DFT results

the reactant complex of the gas-phase ligand exchange Ti(N(CH3)2)3Cp + AlCl3 → Ti(N(CH3)2)2CpCl + Al(N(CH3)2)Cl2, singlet
functional: PBE0-D3(BJ)//ωB97X-D3(BJ)
remark: not checked against measurements
298 K enthalpy referenced to the isolated reactants: -175.6 kJ mol⁻¹

intermediate of the gas-phase protolysis MoCp2Cl2 + N2H4 → Mo(NH2NH)Cp2Cl + HCl, spin singlet, having only the reactant's H-N and the product's Mo-N among the reacting bonds
functional: PBE0-D3(BJ)//ωB97X-D3(BJ)
remark: not checked against measurements
298 K enthalpy referenced to the isolated reactants: -39.0 kJ mol⁻¹